neutral Rb atom interacting with a neutral Au atom in vacuum, pair energy minus the sum of the isolated-atom energies, lowest state found
functional: scalar-relativistic r2SCAN
remark: not checked against measurements
interaction energy (1.4 Å apart): 41.93 eV
interaction energy (1.5 Å apart): 27.15 eV
interaction energy (1.6 Å apart): 17.41 eV
interaction energy (1.8 Å apart): 6.617 eV
interaction energy (2 Å apart): 1.674 eV
interaction energy (2.2 Å apart): -0.720 eV

neutral Al atom interacting with a neutral Tl atom in vacuum, pair energy minus the sum of the isolated-atom energies, lowest state found
functional: scalar-relativistic PBE0
remark: not checked against measurements
interaction energy (0.6 Å apart): 869.3 eV
interaction energy (0.7 Å apart): 522.3 eV
interaction energy (0.8 Å apart): 329.2 eV
interaction energy (0.9 Å apart): 209.7 eV

an isolated pair of neutral Al and Te atoms, lowest electronic state found, relative to the separate atoms
functional: scalar-relativistic r2SCAN
remark: not checked against measurements
interaction energy (1.8 Å apart): 1.643 eV
interaction energy (2 Å apart): -1.783 eV
interaction energy (2.2 Å apart): -3.089 eV

an isolated pair of neutral Si and Ru atoms, lowest electronic state found, relative to the separate atoms
functional: scalar-relativistic MP2
remark: not checked against measurements
interaction energy (0.2 Å apart): 11121.3 eV
interaction energy (0.25 Å apart): 6810.9 eV
interaction energy (0.3 Å apart): 4466.5 eV
interaction energy (0.35 Å apart): 3105.8 eV
interaction energy (0.4 Å apart): 2222.1 eV
interaction energy (0.45 Å apart): 1589.1 eV

neutral S atom interacting with a neutral Cd atom in vacuum, pair energy minus the sum of the isolated-atom energies, lowest state found
functional: scalar-relativistic Hartree-Fock
remark: not checked against measurements
interaction energy (2 Å apart): 1.181 eV
interaction energy (2.2 Å apart): -0.124 eV

neutral Zn atom interacting with a neutral Ga atom in vacuum, pair energy minus the sum of the isolated-atom energies, lowest state found
functional: scalar-relativistic Hartree-Fock
remark: not checked against measurements
interaction energy (1.2 Å apart): 39.70 eV
interaction energy (1.3 Å apart): 25.86 eV
interaction energy (1.4 Å apart): 17.25 eV
interaction energy (1.5 Å apart): 11.74 eV
interaction energy (1.6 Å apart): 8.149 eV
interaction energy (1.8 Å apart): 4.198 eV

neutral Sn atom interacting with a neutral Lu atom in vacuum, pair energy minus the sum of the isolated-atom energies, lowest state found
functional: scalar-relativistic MP2
remark: not checked against measurements
interaction energy (1.8 Å apart): 9.053 eV
interaction energy (2 Å apart): 3.215 eV
interaction energy (2.2 Å apart): 0.484 eV
interaction energy (2.4 Å apart): -1.055 eV
interaction energy (2.6 Å apart): -1.960 eV

neutral Cr atom interacting with a neutral Co atom in vacuum, pair energy minus the sum of the isolated-atom energies, lowest state found
functional: scalar-relativistic MP2
remark: not checked against measurements; far from CCSD(T), as second order isn't enough
interaction energy (1.1 Å apart): 27.14 eV
interaction energy (1.2 Å apart): 12.34 eV
interaction energy (1.3 Å apart): 3.590 eV
interaction energy (1.4 Å apart): 0.366 eV

neutral Ca atom interacting with a neutral Kr atom in vacuum, pair energy minus the sum of the isolated-atom energies, lowest state found
functional: scalar-relativistic MP2
remark: not checked against measurements
interaction energy (1.6 Å apart): 18.31 eV
interaction energy (1.8 Å apart): 9.472 eV
interaction energy (2 Å apart): 4.882 eV
interaction energy (2.2 Å apart): 2.557 eV
interaction energy (2.4 Å apart): 1.400 eV
interaction energy (2.6 Å apart): 0.820 eV

neutral Br atom interacting with a neutral Pb atom in vacuum, pair energy minus the sum of the isolated-atom energies, lowest state found
functional: scalar-relativistic ωB97M-V
remark: not checked against measurements
interaction energy (0.35 Å apart): 9821.5 eV
interaction energy (0.4 Å apart): 6790.6 eV
interaction energy (0.45 Å apart): 4789.6 eV
interaction energy (0.5 Å apart): 3413.6 eV
interaction energy (0.6 Å apart): 1845.0 eV
interaction energy (0.7 Å apart): 1078.9 eV

neutral Rb atom interacting with a neutral Re atom in vacuum, pair energy minus the sum of the isolated-atom energies, lowest state found
functional: scalar-relativistic LDA
remark: not checked against measurements; lacks spin-orbit coupling, which matters here
interaction energy (1.1 Å apart): 141.8 eV
interaction energy (1.2 Å apart): 90.97 eV
interaction energy (1.3 Å apart): 58.99 eV
interaction energy (1.4 Å apart): 38.53 eV
interaction energy (1.5 Å apart): 25.04 eV
interaction energy (1.6 Å apart): 15.94 eV

neutral Kr atom interacting with a neutral Sn atom in vacuum, pair energy minus the sum of the isolated-atom energies, lowest state found
functional: scalar-relativistic Hartree-Fock
remark: not checked against measurements
interaction energy (1.3 Å apart): 70.21 eV
interaction energy (1.4 Å apart): 49.29 eV
interaction energy (1.5 Å apart): 34.72 eV
interaction energy (1.6 Å apart): 24.50 eV
interaction energy (1.8 Å apart): 12.29 eV
interaction energy (2 Å apart): 6.248 eV

neutral Mg atom interacting with a neutral S atom in vacuum, pair energy minus the sum of the isolated-atom energies, lowest state found
functional: scalar-relativistic r2SCAN
remark: not checked against measurements
interaction energy (0.4 Å apart): 934.8 eV
interaction energy (0.45 Å apart): 719.5 eV
interaction energy (0.5 Å apart): 539.3 eV
interaction energy (0.6 Å apart): 302.2 eV
interaction energy (0.7 Å apart): 178.4 eV
interaction energy (0.8 Å apart): 111.3 eV

neutral H atom interacting with a neutral Ga atom in vacuum, pair energy minus the sum of the isolated-atom energies, lowest state found
functional: scalar-relativistic ωB97M-V
remark: not checked against measurements
interaction energy (0.05 Å apart): 6095.4 eV
interaction energy (0.07 Å apart): 3831.3 eV
interaction energy (0.1 Å apart): 2254.3 eV
interaction energy (0.125 Å apart): 1580.9 eV
interaction energy (0.15 Å apart): 1160.1 eV
interaction energy (0.2 Å apart): 672.8 eV

neutral Rh atom interacting with a neutral Sb atom in vacuum, pair energy minus the sum of the isolated-atom energies, lowest state found
functional: scalar-relativistic MP2
remark: not checked against measurements
interaction energy (1 Å apart): 257.4 eV
interaction energy (1.1 Å apart): 167.4 eV
interaction energy (1.2 Å apart): 107.7 eV
interaction energy (1.3 Å apart): 68.11 eV
interaction energy (1.4 Å apart): 42.08 eV
interaction energy (1.5 Å apart): 24.80 eV

neutral Te atom interacting with a neutral W atom in vacuum, pair energy minus the sum of the isolated-atom energies, lowest state found
functional: scalar-relativistic MP2
remark: not checked against measurements; lacks spin-orbit coupling, which matters here
interaction energy (1.8 Å apart): 6.210 eV
interaction energy (2.4 Å apart): -2.879 eV

neutral B atom interacting with a neutral Ga atom in vacuum, pair energy minus the sum of the isolated-atom energies, lowest state found
functional: scalar-relativistic CCSD(T)
remark: not checked against measurements
interaction energy (0.8 Å apart): 67.74 eV
interaction energy (0.9 Å apart): 43.66 eV
interaction energy (1 Å apart): 28.75 eV
interaction energy (1.1 Å apart): 18.98 eV
interaction energy (1.2 Å apart): 11.97 eV
interaction energy (1.3 Å apart): 7.214 eV

neutral V atom interacting with a neutral Te atom in vacuum, pair energy minus the sum of the isolated-atom energies, lowest state found
functional: scalar-relativistic CCSD(T)
remark: not checked against measurements
interaction energy (0.4 Å apart): 3662.9 eV
interaction energy (0.45 Å apart): 2661.7 eV
interaction energy (0.5 Å apart): 1967.1 eV
interaction energy (0.6 Å apart): 1077.7 eV
interaction energy (0.7 Å apart): 629.1 eV
interaction energy (0.8 Å apart): 394.5 eV

neutral Si atom interacting with a neutral Br atom in vacuum, pair energy minus the sum of the isolated-atom energies, lowest state found
functional: scalar-relativistic Hartree-Fock
remark: not checked against measurements
interaction energy (0.2 Å apart): 9281.0 eV
interaction energy (0.25 Å apart): 5786.4 eV
interaction energy (0.3 Å apart): 3758.9 eV
interaction energy (0.35 Å apart): 2556.1 eV
interaction energy (0.4 Å apart): 1817.0 eV
interaction energy (0.45 Å apart): 1342.1 eV

neutral Zr atom interacting with a neutral In atom in vacuum, pair energy minus the sum of the isolated-atom energies, lowest state found
functional: scalar-relativistic r2SCAN
remark: not checked against measurements; r2SCAN's free Zr atom has a configuration that isn't the lowest in CCSD(T)
interaction energy (1.1 Å apart): 147.7 eV
interaction energy (1.2 Å apart): 99.16 eV
interaction energy (1.3 Å apart): 67.24 eV
interaction energy (1.4 Å apart): 45.87 eV
interaction energy (1.5 Å apart): 31.33 eV
interaction energy (1.6 Å apart): 21.25 eV

neutral He atom interacting with a neutral Ru atom in vacuum, pair energy minus the sum of the isolated-atom energies, lowest state found
functional: scalar-relativistic LDA
remark: not checked against measurements
interaction energy (0.07 Å apart): 10361.2 eV
interaction energy (0.1 Å apart): 6032.7 eV
interaction energy (0.125 Å apart): 4166.0 eV
interaction energy (0.15 Å apart): 3017.0 eV
interaction energy (0.2 Å apart): 1764.3 eV
interaction energy (0.25 Å apart): 1145.6 eV

neutral Te atom interacting with a neutral Tl atom in vacuum, pair energy minus the sum of the isolated-atom energies, lowest state found
functional: scalar-relativistic PBE0
remark: not checked against measurements; lacks spin-orbit coupling, which matters here
interaction energy (2 Å apart): 2.750 eV
interaction energy (2.2 Å apart): -0.584 eV
interaction energy (2.4 Å apart): -1.933 eV

neutral Li atom interacting with a neutral Mo atom in vacuum, pair energy minus the sum of the isolated-atom energies, lowest state found
functional: scalar-relativistic MP2
remark: not checked against measurements
interaction energy (0.1 Å apart): 8638.0 eV
interaction energy (0.125 Å apart): 5963.0 eV
interaction energy (0.15 Å apart): 4313.2 eV
interaction energy (0.2 Å apart): 2514.4 eV
interaction energy (0.25 Å apart): 1632.2 eV
interaction energy (0.3 Å apart): 1124.4 eV

an isolated pair of neutral Fe and Rb atoms, lowest electronic state found, relative to the separate atoms
functional: scalar-relativistic LDA
remark: not checked against measurements
interaction energy (1.2 Å apart): 41.52 eV
interaction energy (1.3 Å apart): 25.73 eV
interaction energy (1.4 Å apart): 15.71 eV
interaction energy (1.5 Å apart): 9.395 eV
interaction energy (1.6 Å apart): 5.495 eV
interaction energy (1.8 Å apart): 1.813 eV

neutral He atom interacting with a neutral Te atom in vacuum, pair energy minus the sum of the isolated-atom energies, lowest state found
functional: scalar-relativistic ωB97M-V
remark: not checked against measurements
interaction energy (0.1 Å apart): 6964.3 eV
interaction energy (0.125 Å apart): 4812.6 eV
interaction energy (0.15 Å apart): 3514.9 eV
interaction energy (0.2 Å apart): 2099.3 eV
interaction energy (0.25 Å apart): 1354.9 eV
interaction energy (0.3 Å apart): 905.7 eV

an isolated pair of neutral Te and La atoms, lowest electronic state found, relative to the separate atoms
functional: scalar-relativistic ωB97M-V
remark: not checked against measurements
interaction energy (0.35 Å apart): 10421.9 eV
interaction energy (0.4 Å apart): 7235.1 eV
interaction energy (0.45 Å apart): 5172.9 eV
interaction energy (0.5 Å apart): 3774.1 eV
interaction energy (0.6 Å apart): 2066.6 eV
interaction energy (0.7 Å apart): 1245.3 eV

neutral Ni atom interacting with a neutral Tc atom in vacuum, pair energy minus the sum of the isolated-atom energies, lowest state found
functional: scalar-relativistic CCSD(T)
remark: not checked against measurements
interaction energy (0.7 Å apart): 546.4 eV
interaction energy (1.5 Å apart): 7.719 eV

neutral Kr atom interacting with a neutral Hf atom in vacuum, pair energy minus the sum of the isolated-atom energies, lowest state found
functional: scalar-relativistic r2SCAN
remark: not checked against measurements; lacks spin-orbit coupling, which matters here
interaction energy (1.8 Å apart): 9.915 eV
interaction energy (2 Å apart): 4.732 eV
interaction energy (2.2 Å apart): 2.302 eV
interaction energy (2.4 Å apart): 1.173 eV
interaction energy (2.6 Å apart): 0.632 eV
interaction energy (2.8 Å apart): 0.345 eV

an isolated pair of neutral I and Os atoms, lowest electronic state found, relative to the separate atoms
functional: scalar-relativistic MP2
remark: not checked against measurements; lacks spin-orbit coupling, which matters here
interaction energy (1.2 Å apart): 136.7 eV
interaction energy (1.3 Å apart): 88.99 eV
interaction energy (1.4 Å apart): 57.20 eV
interaction energy (1.5 Å apart): 36.23 eV
interaction energy (1.6 Å apart): 22.55 eV
interaction energy (1.8 Å apart): 7.340 eV

neutral Se atom interacting with a neutral Ir atom in vacuum, pair energy minus the sum of the isolated-atom energies, lowest state found
functional: scalar-relativistic r2SCAN
remark: not checked against measurements; lacks spin-orbit coupling, which matters here
interaction energy (1.8 Å apart): -0.918 eV
interaction energy (2 Å apart): -3.750 eV

neutral Na atom interacting with a neutral W atom in vacuum, pair energy minus the sum of the isolated-atom energies, lowest state found
functional: scalar-relativistic r2SCAN
remark: not checked against measurements
interaction energy (0.25 Å apart): 7762.9 eV
interaction energy (0.3 Å apart): 4952.3 eV
interaction energy (0.35 Å apart): 3290.4 eV
interaction energy (0.4 Å apart): 2279.2 eV
interaction energy (0.45 Å apart): 1628.1 eV
interaction energy (0.5 Å apart): 1183.6 eV

neutral B atom interacting with a neutral Cs atom in vacuum, pair energy minus the sum of the isolated-atom energies, lowest state found
functional: scalar-relativistic MP2
remark: not checked against measurements
interaction energy (0.2 Å apart): 5262.6 eV
interaction energy (0.25 Å apart): 3276.4 eV
interaction energy (0.3 Å apart): 2163.4 eV
interaction energy (0.35 Å apart): 1510.6 eV
interaction energy (0.4 Å apart): 1100.3 eV
interaction energy (0.5 Å apart): 621.1 eV